At the HSE06 hybrid DFT level, orthorhombic TaLaO4 shows a calculated min. direct gap of 5.029 eV.
At the HSE06 hybrid DFT level, rhombohedral Pt2Ti2GeSi (space group R3m) ([0001] axis strained uniaxially by -0.75%) shows a calculated min. direct gap of 2.038 eV.
At the RS-DDH level, F (space group R-3m) (at 1.5 GPa) shows a calculated min. direct gap of 9.604 eV.
At the HISS level, Rb2TeBr4I2 (space group I4/m) shows a calculated min. direct gap of 2.963 eV, a harmonic average of the effective mass of holes over crystal directions of 1.012 m_e, a Hill-averaged shear modulus G_H of 3.89 GPa, a Hill-averaged Young's modulus of 10.01 GPa, an elastic constant C11 of 12.92 GPa and an elastic constant C12 of 3.51 GPa.